| Compound | Symmetry | System | Method | Remark | Result |
|---|---|---|---|---|---|
| SrAlO3 | Pm-3m | - | AM05 | - | calculated bandgap 0.0 eV |
| ZrMoC | P31m | - | GGA-PBEsol | - | density of states N(E) averaged over approximately EF ± 0.2 eV 0.641 states/eV per atom |
| HfMoN | P4/nmm | - | PET-MAD-S 1.6 (machine-learned potential) | - | formation energy from the elements -1.3 eV/atom |
| InAl4P4Sb | R3m | +3% [11-20] uniaxial strain | GAM | - | mean atomic volume 24 A^3/atom |
| Cu3Al | Immm | in the unit cell of Au3Al | GGA-PBEsol | - | calculated bandgap 0.0 eV |
| Na3MnH6 | R-3 | -1.2% biaxial strain in the (11-20) plane | r²SCAN | - | magnetic moment per atom 0.2 μB/atom |
| AsScSeTe2 | R-3m | - | optB88-vdW | - | orientationally averaged effective hole mass (harmonic average) 0.195 m_e |
| Sc3In2AlN6 | P2/m | - | LDA | - | formation energy from the elements -1.3 eV/atom |
| Pb2Mn2S3Te | Pm | - | LDA | - | calculated direct gap Eg,dir 0.468 eV |
| Ba3FeBi2O9 | P-3m1 | sheared by +6.75% between the [11-20] and [1-100] axes | AM05 | - | density of states N(E) averaged over approximately EF ± 0.4 eV 0.148 states/eV per atom; spin polarization ratio near the Fermi energy -2.22 %; largest atomic spin magnetic moment 3.496 Bohr magnetons |
| Ba3SrNb2O9 | P-3m1 | - | r²SCAN | without LO-TO splitting | maximum zone-center phonon frequency (no LO-TO splitting) 830 1/cm |
| NbPtGa | F-43m | +1% [001] uniaxial strain | LDA | - | mean atomic volume 18 A^3/atom |